Simulation summary

Task: estimate the HSE06 hybrid DFT result for wurtzite MgSe (P63mc).
Answer: theoretical minimum direct energy gap 3.64 eV
Experiment gives MgSe (zincblende, F-43m) a band gap of 4.0 eV.

Q: What does G0W0@HSE06 give for S6Sn5 (No. 2) (start: HSE06)?
A: The minimum direct energy gap Eg from HSE06-based G₀W₀ is 1.71 eV and the minimum direct gap minus fundamental gap (G0W0 on HSE06) is 0.23 eV.

Task: estimate the r2SCAN meta-GGA result for bixbyite thulia.
Answer: volumetric mass density 9.15 g cm⁻³ and decomposition energy (negative if stable) -627 meV atom⁻¹
In experiments on Tm2O3 (Ia-3), the density is 8.9 g/cm³.

Q: What does r2SCAN meta-GGA give for O6Sr3V (No. 2)?
A: The shear elastic modulus is 30 GPa and the Young's modulus E is 82 GPa.

Q: What does r2SCAN meta-GGA give for C2GaTi4 (No. 63)?
A: The magnetization M is 0.00 μ_B/atom.

Task: estimate the r2SCAN meta-GGA result for the (11-26) surface of Al5Mn (No. 167).
Answer: surface energy per unit area 1.12 J/m²

Task: estimate the r2SCAN meta-GGA result for the (100) surface of FeGaMn (No. 62).
Answer: surface energy per unit area 1.67 J/m²

Q: What does r2SCAN+U give for V4O5(PO4)2 (P1)?
A: The formation energy per atom is -2.48 eV/atom.

Q: What does r2SCAN meta-GGA give for GeLaPt (No. 109)?
A: The atomic volume is 23.1 Å³ per atom.

Q: What does r2SCAN meta-GGA give for H7Mg2Rb3 (No. 139)?
A: The shear elastic modulus is 18 GPa and the Young's modulus E is 44 GPa.

Task: estimate the r2SCAN meta-GGA result for Mn6Sn6Zr (No. 191).
Answer: atomic volume 18.8 Å³ per atom

Task: estimate the r2SCAN meta-GGA result for the (116) surface of Ni7AlAs2 (I4/mmm) (no spin).
Answer: surface energy per unit area 1.58 J/m²

Task: estimate the r2SCAN meta-GGA result for CdSSe4Zn4 (No. 44).
Answer: volumetric mass density 5.17 g cm⁻³, decomposition energy (negative if stable) 13 meV atom⁻¹ and cohesive energy of the solid 2.85 eV/atom

Q: What does r2SCAN+rVV10 give for Br2Cl6I3Sb (No. 2)?
A: The shear elastic modulus is 6 GPa and the Young's modulus E is 15 GPa.

Q: What does DFT (PBEsol) give for Ni3Ti2Zn (No. 164)?
A: The formation energy per atom is -0.40 eV/atom.

Task: estimate the HSE06 hybrid DFT result for colquiriite-type CaF6LiV.
Answer: theoretical minimum direct energy gap 3.76 eV, volumetric mass density 3.11 g cm⁻³ and decomposition energy (negative if stable) -6 meV atom⁻¹